Task: estimate the ωB97M-V//ωB97X-D3(BJ) result for gaseous CH2SiMe3⁺ (rearranged, cation of: trimethylsilylmethyl radical).
Answer: ground-state spin multiplicity 1

Q: What does ωB97M-V//ωB97X-D3(BJ) give for gaseous In(NMe2) (name: (dimethylamido)indium) (remark: more diffuse functions might bind the anion more)?
A: The In 5p share of the extra electron's orbital in the relaxed anion is 98 % and the root-mean-square radius of the extra electron's orbital in the relaxed anion is 3.1 Å.

Task: estimate the rev-vdW-DF2 result for SiF3N(CH3)2* dissociation to SiF2N(CH3)2* + F* on Ni-terminated δ-Ni2Si(100) (cell axes ordered b < a < c) (remark: this method missed its lab check).
Answer: activation barrier from the adsorbed reactant 0.95 eV and energy of the transition state relative to the gas-phase reactant -0.15 eV

Task: estimate the r2SCAN meta-GGA result for interstitial Sn in zinc-blende InP (F-43m) (in the lowest form on its migration path) (remark: a rival form or path lies close; this method missed its lab check).
Answer: isotropic principal value of the elastic dipole (positive if it expands the crystal) (charge +2, Fermi level at the valence band top) 15.4 eV

Task: estimate the harmonic transition-state theory on RPBE//rev-vdW-DF2 result for H atom transfer from adsorbed CH2CCHC to the Al-terminated θ-CuAl2(001) surface, leaving CHCCHC* (remark: the surface itself rearranges).
Answer: log10 of the forward rate constant in s⁻¹ (200 °C) 1.3, log10 of the forward rate constant in s⁻¹ (300 °C) 3.4, log10 of the forward rate constant in s⁻¹ (400 °C) 4.9 and log10 of the backward rate constant in s⁻¹ (300 °C, per site at unit coverages) 9.5

Task: estimate the LAK on r2SCAN geometries result for an O atom (bonded to 2 In and 1 Ga; 3.00 Å from the defect) at interstitial H (charge +1; as a hydroxyl; nearest metals Ga at 2.4 Å, Zn at 2.8 Å, In at 2.8 Å, In at 3.4 Å and In at 3.5 Å) in amorphous In-Ga-Zn oxide (In:Ga:Zn = 2:3:1) (remark: such values missed their lab check; a learned potential made the glass).
Answer: quadrupole coupling C_Q of ¹⁷O -3.72 MHz

Task: estimate the B2GP-PLYP-D3(BJ)//ωB97X-D3(BJ) result for the gas-phase ion-pair formation e⁻ + BH(OiPr) → B(OiPr)⁺ + H⁻ + e⁻ (remark: not checked against measurements).
Answer: thermochemical threshold energy at 0 K 10.28 eV

Task: estimate the r2SCAN on r2SCAN+rVV10 geometries result for a surface Cu atom (bonded to 9 Cu, and to I of the adsorbate; level with the adsorbate-free surface's top heavy atom; one of 2 alike) beside intact adsorbed EtI on adsorbate-free Cu(111) (θ = 1.14 nm⁻²).
Answer: Bader charge of Cu (ground state) 0.03 e, Bader charge of Cu (with the core hole, counting its charge) 0.53 e and range of the initial-state Cu 2p3/2 shifts over the like atoms (highest less lowest) 0.06 eV

Task: estimate the r2SCAN meta-GGA result for tetragonal (P42/nmc) Hf0.5Zr0.5O2 with Cd on 9.38% of the cation sites and compensating vacancies on 4.69% of the O sites (stress-free, one quasi-random Zr15Hf14Cd3O61 cell) (remark: not checked against measurements; the tetragonal cell is distorted, and is tetragonal only on average).
Answer: shortest edge of the pseudocubic cell 5.112 Å, middle edge of the pseudocubic cell 5.122 Å and longest edge of the pseudocubic cell 5.143 Å

Task: estimate the r2SCAN meta-GGA result for O on F's site in CaF2 (Fm-3m) (remark: the spin is unsure).
Answer: unpaired electrons (charge +2) 1, unpaired electrons (charge +1) 2, unpaired electrons (charge 0) 1, unpaired electrons (charge -1) 0.0, local moment on the O atom (charge +2, in its PAW sphere) 0.60 μB and local moment on the O atom (charge +1, in its PAW sphere) 1.37 μB

Task: estimate the HSE06 (relaxed in HSE06) result for interstitial H in amorphous In-Zn oxide (In:Zn = 1:1) (162-atom sample no. 4, Fermi level at the conduction band minimum, against ½H2) (remark: a learned potential made the glass; not checked against measurements).
Answer: formation energy at the most stable site (charge -1, counting only the hydride at -1) 0.85 eV

Q: What does ωB97M-V//ωB97X-D3(BJ) give for the gas-phase ion-pair formation e⁻ + AlMe(AsH3) → Al(AsH3)⁺ + CH3⁻ + e⁻ (remark: not checked against measurements)?
A: The thermochemical threshold energy at 0 K is 8.16 eV.